DFT results

According to r2SCAN+rVV10, rutile TiO2 with 1 Al for Ti and 1 interstitial H in 8 formula units (lowest arrangement found, (101) film clamped to the lattice of MoO2, space group P1, the ideal rutile cell's axes) (remark: this method missed its lab check; for one orientation of the dopants; the cell is polar, so this may be a frozen ferroelectric's response; r2SCAN+rVV10 missed a lab check of how strain shifts anatase's soft mode; undoped rutile TiO2 comes out much too soft) has a soft-mode frequency (E ∥ a) of 63 cm^-1, a soft-mode frequency (E ∥ b) of 63 cm^-1, a soft TO mode frequency for E ∥ c of 63 cm^-1, a fractional soft-mode contribution to ε_ion along a of 0.23, a fraction of the b-axis ionic permittivity due to the soft mode of 0.19 and a proportion of the ionic dielectric response along c arising from the soft phonon of 0.12. At the r2SCAN+rVV10 level, rutile TiO₂ (pseudomorphic (101) film on MoO₂, P1 symmetry, referred to the ideal rutile axes) (remark: this method missed its lab check; r2SCAN+rVV10 missed a lab check of how strain shifts anatase's soft mode; undoped rutile TiO2 comes out much too soft) shows a soft-mode frequency (E ∥ a) of 109 cm^-1, a soft-mode frequency (E ∥ b) of 97 cm^-1, a soft TO mode frequency for E ∥ c of 109 cm^-1, a fractional soft-mode contribution to ε_ion along a of 0.62, a fraction of the b-axis ionic permittivity due to the soft mode of 0.19 and a proportion of the ionic dielectric response along c arising from the soft phonon of 0.23. According to DFT (PBEsol), perovskite-phase SrTiO₃ ((111) film clamped to the lattice of SrNbO3, space group Cc, pseudocubic axes a ≤ b ≤ c) (remark: the same calculation in r2SCAN+rVV10 missed its lab check; the cell is polar, so this may be a frozen ferroelectric's response; r2SCAN+rVV10 missed a lab check of how strain shifts anatase's soft mode; omits the quantum motion that keeps real SrTiO3 non-polar) has a soft-mode frequency (E ∥ a) of 48 cm^-1, a soft-mode frequency (E ∥ b) of 55 cm^-1, a soft TO mode frequency for E ∥ c of 55 cm^-1, a fractional soft-mode contribution to ε_ion along a of 0.11, a fraction of the b-axis ionic permittivity due to the soft mode of 0.28 and a proportion of the ionic dielectric response along c arising from the soft phonon of 0.33. At the DFT-LDA level, perovskite SrTiO3 (stress-free, space group I4/mcm, pseudocubic axes a ≤ b ≤ c) (remark: the same calculation in r2SCAN+rVV10 missed its lab check; functionals disagree on whether it's polar; the soft mode is very sensitive to the pseudopotentials; omits the quantum motion that keeps real SrTiO3 non-polar) shows a soft-mode frequency (E ∥ a) of 60 cm^-1, a soft-mode frequency (E ∥ b) of 60 cm^-1, a soft TO mode frequency for E ∥ c of 74 cm^-1, a fractional soft-mode contribution to ε_ion along a of 0.99, a fraction of the b-axis ionic permittivity due to the soft mode of 0.99 and a proportion of the ionic dielectric response along c arising from the soft phonon of 1. At the DFT-LDA level, anatase TiO2 ((112) film at +2% biaxial strain, space group C2/c, the ideal anatase cell's axes a ≤ b) (remark: the same calculation in r2SCAN+rVV10 missed its lab check; r2SCAN+rVV10 missed a lab check of how strain shifts anatase's soft mode) shows a soft-mode frequency (E ∥ a) of 233 cm^-1, a soft-mode frequency (E ∥ b) of 233 cm^-1, a soft TO mode frequency for E ∥ c of 335 cm^-1, a fractional soft-mode contribution to ε_ion along a of 0.44, a fraction of the b-axis ionic permittivity due to the soft mode of 0.44 and a proportion of the ionic dielectric response along c arising from the soft phonon of 0.96. According to DFT (PBEsol), perovskite BaTiO3 ((001) film at -2% biaxial strain, space group P4mm, pseudocubic axes a ≤ b) (remark: the same calculation in r2SCAN+rVV10 missed its lab check; the cell is polar, so this may be a frozen ferroelectric's response; r2SCAN+rVV10 missed a lab check of how strain shifts anatase's soft mode) has a soft-mode frequency (E ∥ a) of 102 cm^-1, a soft-mode frequency (E ∥ b) of 102 cm^-1, a soft TO mode frequency for E ∥ c of 165 cm^-1, a fractional soft-mode contribution to ε_ion along a of 0.99, a fraction of the b-axis ionic permittivity due to the soft mode of 0.99 and a proportion of the ionic dielectric response along c arising from the soft phonon of 0.43. At the DFT (PBEsol) level, Ga-doped rutile TiO₂ with 1 Ga replacing Ti and 1 interstitial Li per 8 formula units (most stable configuration found, fully relaxed, P1̄ symmetry, ideal rutile axes, a ≤ b) (remark: the same calculation in r2SCAN+rVV10 missed its lab check; undoped rutile TiO2 comes out much too soft) shows a soft-mode frequency (E ∥ a) of 20 cm^-1, a soft-mode frequency (E ∥ b) of 20 cm^-1, a soft TO mode frequency for E ∥ c of 112 cm^-1, a fractional soft-mode contribution to ε_ion along a of 0.74, a fraction of the b-axis ionic permittivity due to the soft mode of 0.60 and a proportion of the ionic dielectric response along c arising from the soft phonon of 0.36. At the DFT (PBEsol) level, rutile-phase TiO₂ containing 2 Er in place of Ti and 1 vacant O site per 12 formula units (lowest-energy configuration found, zero stress, space group Pm, axes of the ideal rutile cell with a ≤ b) (remark: the same calculation in r2SCAN+rVV10 missed its lab check; the rutile cell can't hold a distortion that may lower it; functionals disagree on whether it's polar; the cell is polar, so this may be a frozen ferroelectric's response; its symmetry isn't settled; undoped rutile TiO2 comes out much too soft) shows a soft-mode frequency (E ∥ a) of 12 cm^-1, a soft-mode frequency (E ∥ b) of 12 cm^-1, a soft TO mode frequency for E ∥ c of 203 cm^-1, a fractional soft-mode contribution to ε_ion along a of 0.50, a fraction of the b-axis ionic permittivity due to the soft mode of 0.50 and a proportion of the ionic dielectric response along c arising from the soft phonon of 0.15. According to DFT-LDA, perovskite SrTiO3 with 1 Al for Ti and 1 Nb for Ti in 4 formula units (lowest arrangement found, stress-free, space group P4/m, pseudocubic axes a ≤ b ≤ c) (remark: the same calculation in r2SCAN+rVV10 missed its lab check; omits the quantum motion that keeps real SrTiO3 non-polar) has a soft-mode frequency (E ∥ a) of 103 cm^-1, a soft-mode frequency (E ∥ b) of 103 cm^-1, a soft TO mode frequency for E ∥ c of 117 cm^-1, a fractional soft-mode contribution to ε_ion along a of 0.25, a fraction of the b-axis ionic permittivity due to the soft mode of 0.25 and a proportion of the ionic dielectric response along c arising from the soft phonon of 0.80. At the r2SCAN+rVV10 level, BaTiO₃ perovskite with 1 Ba on Ti sites and 1 oxygen vacancy per 8 f.u. (most favorable arrangement found, cell and ions relaxed, space group Cm (No. 8), referred to pseudo-cubic axes a ≤ b ≤ c) (remark: this method missed its lab check; the cell is polar, so this may be a frozen ferroelectric's response) shows a soft-mode frequency (E ∥ a) of 28 cm^-1, a soft-mode frequency (E ∥ b) of 28 cm^-1, a soft TO mode frequency for E ∥ c of 155 cm^-1, a fractional soft-mode contribution to ε_ion along a of 0.10, a fraction of the b-axis ionic permittivity due to the soft mode of 0.10 and a proportion of the ionic dielectric response along c arising from the soft phonon of 0.16. According to r2SCAN+rVV10, a NaCl-type MgO–CaO superlattice with (111) orientation ((m, n) = (1, 1) cation planes, stress σ = 0, SG R3̄m, pc axes a ≤ b ≤ c) (remark: this method missed its lab check) has a soft-mode frequency (E ∥ a) of 330 cm^-1, a soft-mode frequency (E ∥ b) of 330 cm^-1, a soft TO mode frequency for E ∥ c of 330 cm^-1, a fractional soft-mode contribution to ε_ion along a of 0.67, a fraction of the b-axis ionic permittivity due to the soft mode of 0.67 and a proportion of the ionic dielectric response along c arising from the soft phonon of 0.67. At the DFT (PBEsol) level, a (001) superlattice of rutile TiO2 and ZrO2 (2 and 1 cation planes in turn, stress-free, space group C2/c, the ideal rutile cell's axes a ≤ b) (remark: the same calculation in r2SCAN+rVV10 missed its lab check; the rutile cell can't hold a distortion that may lower it; undoped rutile TiO2 comes out much too soft) shows a soft-mode frequency (E ∥ a) of 61 cm^-1, a soft-mode frequency (E ∥ b) of 61 cm^-1, a soft TO mode frequency for E ∥ c of 171 cm^-1, a fractional soft-mode contribution to ε_ion along a of 0.26, a fraction of the b-axis ionic permittivity due to the soft mode of 0.26 and a proportion of the ionic dielectric response along c arising from the soft phonon of 0.73. At the DFT-LDA level, (Mg, F) co-doped anatase TiO₂ (1 Mg_Ti + 2 F_O in 16 f.u.) (space group C2, fully optimized lattice, most stable atomic arrangement found, axes referred to ideal anatase with a ≤ b) (remark: the same calculation in r2SCAN+rVV10 missed its lab check) shows a soft-mode frequency (E ∥ a) of 254 cm^-1, a soft-mode frequency (E ∥ b) of 254 cm^-1, a soft TO mode frequency for E ∥ c of 337 cm^-1, a fractional soft-mode contribution to ε_ion along a of 0.12, a fraction of the b-axis ionic permittivity due to the soft mode of 0.12 and a proportion of the ionic dielectric response along c arising from the soft phonon of 0.55. According to DFT-LDA, perovskite-phase SrTiO₃ with In occupying 1 of the Ti sites and F occupying 1 of the O sites in 8 formula units (zero-stress geometry in P1, lowest-energy atomic arrangement found, axes chosen so that apc ≤ bpc ≤ cpc) (remark: the same calculation in r2SCAN+rVV10 missed its lab check; the cell is polar, so this may be a frozen ferroelectric's response; omits the quantum motion that keeps real SrTiO3 non-polar) has a soft-mode frequency (E ∥ a) of 46 cm^-1, a soft-mode frequency (E ∥ b) of 63 cm^-1, a soft TO mode frequency for E ∥ c of 130 cm^-1, a fractional soft-mode contribution to ε_ion along a of 0.12, a fraction of the b-axis ionic permittivity due to the soft mode of 0.20 and a proportion of the ionic dielectric response along c arising from the soft phonon of 0.15. At the r2SCAN+rVV10 level, perovskite-phase SrTiO₃ with Ba occupying 3 of the Sr sites in 4 formula units (lowest arrangement found, (001) film at +1% biaxial strain, space group Pmm2, pseudocubic axes a ≤ b) (remark: this method missed its lab check; for one orientation of the dopants; the cell is polar, so this may be a frozen ferroelectric's response; r2SCAN+rVV10 missed a lab check of how strain shifts anatase's soft mode; omits the quantum motion that keeps real SrTiO3 non-polar) shows a soft-mode frequency (E ∥ a) of 164 cm^-1, a soft-mode frequency (E ∥ b) of 164 cm^-1, a soft TO mode frequency for E ∥ c of 76 cm^-1, a fractional soft-mode contribution to ε_ion along a of 0.16, a fraction of the b-axis ionic permittivity due to the soft mode of 0.16 and a proportion of the ionic dielectric response along c arising from the soft phonon of 0.97. According to DFT (PBEsol), rutile TiO₂–SnO₂ with (001) superlattice ordering (alternating 2 and 1 cation layers, zero stress, space group P21/c, ideal rutile axes with a ≤ b) (remark: the same calculation in r2SCAN+rVV10 missed its lab check; the rutile cell can't hold a distortion that may lower it; undoped rutile TiO2 comes out much too soft) has a soft-mode frequency (E ∥ a) of 197 cm^-1, a soft-mode frequency (E ∥ b) of 185 cm^-1, a soft TO mode frequency for E ∥ c of 217 cm^-1, a fractional soft-mode contribution to ε_ion along a of 0.77, a fraction of the b-axis ionic permittivity due to the soft mode of 0.85 and a proportion of the ionic dielectric response along c arising from the soft phonon of 0.26. According to DFT (PBEsol), RP Sr₃Ti₂O₇ ((001) film at +1% biaxial strain, space group Fmm2, the ideal Ruddlesden-Popper cell's axes a ≤ b) (remark: the same calculation in r2SCAN+rVV10 missed its lab check; functionals disagree on whether it's polar; the cell is polar, so this may be a frozen ferroelectric's response; its symmetry isn't settled; r2SCAN+rVV10 missed a lab check of how strain shifts anatase's soft mode) has a soft-mode frequency (E ∥ a) of 34 cm^-1, a soft-mode frequency (E ∥ b) of 34 cm^-1, a soft TO mode frequency for E ∥ c of 192 cm^-1, a fractional soft-mode contribution to ε_ion along a of 0.70, a fraction of the b-axis ionic permittivity due to the soft mode of 0.70 and a proportion of the ionic dielectric response along c arising from the soft phonon of 0.30. At the r2SCAN+rVV10 level, perovskite-phase CaGeO₃ (space group Pnma, zero stress, pseudocubic axes with a ≤ b ≤ c) (remark: this method missed its lab check) shows a soft-mode frequency (E ∥ a) of 225 cm^-1, a soft-mode frequency (E ∥ b) of 290 cm^-1, a soft TO mode frequency for E ∥ c of 290 cm^-1, a fractional soft-mode contribution to ε_ion along a of 0.25, a fraction of the b-axis ionic permittivity due to the soft mode of 0.25 and a proportion of the ionic dielectric response along c arising from the soft phonon of 0.25. According to DFT-LDA, rutile TiO2 with 2 Al for Ti and 1 O vacancy in 8 formula units (lowest arrangement found, (100) film at -2% biaxial strain, space group P1, the ideal rutile cell's axes) (remark: the same calculation in r2SCAN+rVV10 missed its lab check; r2SCAN+rVV10 missed a lab check of how strain shifts anatase's soft mode; undoped rutile TiO2 comes out much too soft) has a soft-mode frequency (E ∥ a) of 118 cm^-1, a soft-mode frequency (E ∥ b) of 118 cm^-1, a soft TO mode frequency for E ∥ c of 167 cm^-1, a fractional soft-mode contribution to ε_ion along a of 0.16, a fraction of the b-axis ionic permittivity due to the soft mode of 0.15 and a proportion of the ionic dielectric response along c arising from the soft phonon of 0.42. According to DFT (PBEsol), (Ca, Ta) co-doped anatase TiO₂ (1 Ca_Ti + 2 Ta_Ti in 8 f.u.) (space group P1, fully optimized lattice, most stable atomic arrangement found, axes referred to ideal anatase with a ≤ b) (remark: the same calculation in r2SCAN+rVV10 missed its lab check; the cell is polar, so this may be a frozen ferroelectric's response) has a soft-mode frequency (E ∥ a) of 238 cm^-1, a soft-mode frequency (E ∥ b) of 157 cm^-1, a soft TO mode frequency for E ∥ c of 266 cm^-1, a fractional soft-mode contribution to ε_ion along a of 0.34, a fraction of the b-axis ionic permittivity due to the soft mode of 0.11 and a proportion of the ionic dielectric response along c arising from the soft phonon of 0.12. At the r2SCAN+rVV10 level, Ba-doped anatase TiO₂ with 1 Ba substituting for Ti and 1 oxygen vacancy per 8 formula units (minimum-energy configuration among those tried, stress σ = 0, SG Cm, ideal anatase axes a ≤ b) (remark: this method missed its lab check; the anatase cell is probably only metastable; the anatase cell is partly reconstructed; functionals give different space groups; the cell is polar, so this may be a frozen ferroelectric's response) shows a soft-mode frequency (E ∥ a) of 51 cm^-1, a soft-mode frequency (E ∥ b) of 145 cm^-1, a soft TO mode frequency for E ∥ c of 340 cm^-1, a fractional soft-mode contribution to ε_ion along a of 0.71, a fraction of the b-axis ionic permittivity due to the soft mode of 0.31 and a proportion of the ionic dielectric response along c arising from the soft phonon of 0.26. According to DFT (PBEsol), perovskite SrHfO3 with 4 Ba for Sr in 8 formula units (one quasi-random cell, stress-free, space group Pmm2, pseudocubic axes a ≤ b ≤ c) (remark: the same calculation in r2SCAN+rVV10 missed its lab check) has a soft-mode frequency (E ∥ a) of 37 cm^-1, a soft-mode frequency (E ∥ b) of 68 cm^-1, a soft TO mode frequency for E ∥ c of 123 cm^-1, a fractional soft-mode contribution to ε_ion along a of 0.12, a fraction of the b-axis ionic permittivity due to the soft mode of 0.11 and a proportion of the ionic dielectric response along c arising from the soft phonon of 0.13. According to r2SCAN+rVV10, rutile-phase TiO₂ containing 2 Al in place of Ti and 1 vacant O site per 12 formula units (stress-free P1 structure, single quasirandom configuration, undistorted rutile axes chosen so that a ≤ b) (remark: this method missed its lab check; the cell is polar, so this may be a frozen ferroelectric's response; undoped rutile TiO2 comes out much too soft) has a soft-mode frequency (E ∥ a) of 65 cm^-1, a soft-mode frequency (E ∥ b) of 65 cm^-1, a soft TO mode frequency for E ∥ c of 90 cm^-1, a fractional soft-mode contribution to ε_ion along a of 0.28, a fraction of the b-axis ionic permittivity due to the soft mode of 0.31 and a proportion of the ionic dielectric response along c arising from the soft phonon of 0.15. According to DFT-LDA, rutile-phase TiO₂ containing 2 Bi in place of Ti and 1 vacant O site per 12 formula units (lowest-energy configuration found, relaxed to zero stress, space group P1, parent rutile axes with a ≤ b) (remark: the same calculation in r2SCAN+rVV10 missed its lab check; the rutile cell is partly reconstructed; the rutile cell can't hold a distortion that may lower it; functionals disagree on whether it's polar; the cell is polar, so this may be a frozen ferroelectric's response; undoped rutile TiO2 comes out much too soft) has a soft-mode frequency (E ∥ a) of 110 cm^-1, a soft-mode frequency (E ∥ b) of 183 cm^-1, a soft TO mode frequency for E ∥ c of 106 cm^-1, a fractional soft-mode contribution to ε_ion along a of 0.12, a fraction of the b-axis ionic permittivity due to the soft mode of 0.11 and a proportion of the ionic dielectric response along c arising from the soft phonon of 0.13. According to DFT (PBEsol), perovskite SrHfO3 with 1 Nb for Hf and 1 N for O in 8 formula units (lowest arrangement found, stress-free, space group P1, pseudocubic axes a ≤ b ≤ c) (remark: the same calculation in r2SCAN+rVV10 missed its lab check; the cell is polar, so this may be a frozen ferroelectric's response) has a soft-mode frequency (E ∥ a) of 126 cm^-1, a soft-mode frequency (E ∥ b) of 187 cm^-1, a soft TO mode frequency for E ∥ c of 237 cm^-1, a fractional soft-mode contribution to ε_ion along a of 0.14, a fraction of the b-axis ionic permittivity due to the soft mode of 0.12 and a proportion of the ionic dielectric response along c arising from the soft phonon of 0.08. According to DFT-LDA, Ruddlesden-Popper Sr3Ti2O7 with 4 Ba for Sr in 2 formula units (lowest arrangement found, stress-free, space group I4/mmm, the ideal Ruddlesden-Popper cell's axes a ≤ b) (remark: the same calculation in r2SCAN+rVV10 missed its lab check; functionals disagree on whether it's polar) has a soft-mode frequency (E ∥ a) of 36 cm^-1, a soft-mode frequency (E ∥ b) of 36 cm^-1, a soft TO mode frequency for E ∥ c of 172 cm^-1, a fractional soft-mode contribution to ε_ion along a of 0.55, a fraction of the b-axis ionic permittivity due to the soft mode of 0.55 and a proportion of the ionic dielectric response along c arising from the soft phonon of 0.41. At the DFT-LDA level, (Zn, Sb) co-doped anatase TiO₂ (1 Zn_Ti + 2 Sb_Ti in 8 f.u.) (space group P2, fully optimized lattice, most stable atomic arrangement found, axes referred to ideal anatase with a ≤ b) (remark: the same calculation in r2SCAN+rVV10 missed its lab check) shows a soft-mode frequency (E ∥ a) of 140 cm^-1, a soft-mode frequency (E ∥ b) of 140 cm^-1, a soft TO mode frequency for E ∥ c of 153 cm^-1, a fractional soft-mode contribution to ε_ion along a of 0.13, a fraction of the b-axis ionic permittivity due to the soft mode of 0.13 and a proportion of the ionic dielectric response along c arising from the soft phonon of 0.15. At the DFT (PBEsol) level, perovskite-phase KNbO₃ (coherent (001) layer, biaxial misfit strain um = +3%, Amm2 phase, pseudo-cubic axes ordered a ≤ b) (remark: the same calculation in r2SCAN+rVV10 missed its lab check; the cell is polar, so this may be a frozen ferroelectric's response; r2SCAN+rVV10 missed a lab check of how strain shifts anatase's soft mode) shows a soft-mode frequency (E ∥ a) of 296 cm^-1, a soft-mode frequency (E ∥ b) of 296 cm^-1, a soft TO mode frequency for E ∥ c of 195 cm^-1, a fractional soft-mode contribution to ε_ion along a of 0.34, a fraction of the b-axis ionic permittivity due to the soft mode of 0.34 and a proportion of the ionic dielectric response along c arising from the soft phonon of 0.92. According to r2SCAN+rVV10, SrTiO₃ (perovskite, 8 f.u.) with 1 Al-for-Ti and 1 Nb-for-Ti substitutions (lowest-energy ordering sampled, stress-free Pm structure, pseudocubic axes labeled so that a ≤ b ≤ c) (remark: this method missed its lab check; the cell is polar, so this may be a frozen ferroelectric's response; omits the quantum motion that keeps real SrTiO3 non-polar) has a soft-mode frequency (E ∥ a) of 106 cm^-1, a soft-mode frequency (E ∥ b) of 105 cm^-1, a soft TO mode frequency for E ∥ c of 79 cm^-1, a fractional soft-mode contribution to ε_ion along a of 0.19, a fraction of the b-axis ionic permittivity due to the soft mode of 0.23 and a proportion of the ionic dielectric response along c arising from the soft phonon of 0.93. According to r2SCAN+rVV10, rutile TiO2 ((100) film strained 25% of the way to the lattice of RhO2, space group Pnnm, the ideal rutile cell's axes) (remark: this method missed its lab check; functionals disagree on whether it's polar; r2SCAN+rVV10 missed a lab check of how strain shifts anatase's soft mode; undoped rutile TiO2 comes out much too soft) has a soft-mode frequency (E ∥ a) of 96 cm^-1, a soft-mode frequency (E ∥ b) of 99 cm^-1, a soft TO mode frequency for E ∥ c of 69 cm^-1, a fractional soft-mode contribution to ε_ion along a of 0.99, a fraction of the b-axis ionic permittivity due to the soft mode of 0.99 and a proportion of the ionic dielectric response along c arising from the soft phonon of 1. At the DFT (PBEsol) level, Al-doped rutile TiO₂ with 1 Al replacing Ti and 1 interstitial H per 8 formula units (lowest-energy configuration found, (101) film coherently strained to RuO₂, space group P1, ideal rutile axes) (remark: the same calculation in r2SCAN+rVV10 missed its lab check; for one orientation of the dopants; r2SCAN+rVV10 missed a lab check of how strain shifts anatase's soft mode; undoped rutile TiO2 comes out much too soft) shows a soft-mode frequency (E ∥ a) of 48 cm^-1, a soft-mode frequency (E ∥ b) of 48 cm^-1, a soft TO mode frequency for E ∥ c of 98 cm^-1, a fractional soft-mode contribution to ε_ion along a of 0.32, a fraction of the b-axis ionic permittivity due to the soft mode of 0.23 and a proportion of the ionic dielectric response along c arising from the soft phonon of 0.50. At the DFT (PBEsol) level, rutile TiO2 with 1 Ge for Ti in 8 formula units ((101) film clamped to the lattice of MoO2, space group P1, the ideal rutile cell's axes) (remark: the same calculation in r2SCAN+rVV10 missed its lab check; the cell is polar, so this may be a frozen ferroelectric's response; r2SCAN+rVV10 missed a lab check of how strain shifts anatase's soft mode; undoped rutile TiO2 comes out much too soft) shows a soft-mode frequency (E ∥ a) of 83 cm^-1, a soft-mode frequency (E ∥ b) of 101 cm^-1, a soft TO mode frequency for E ∥ c of 110 cm^-1, a fractional soft-mode contribution to ε_ion along a of 0.37, a fraction of the b-axis ionic permittivity due to the soft mode of 0.47 and a proportion of the ionic dielectric response along c arising from the soft phonon of 0.46.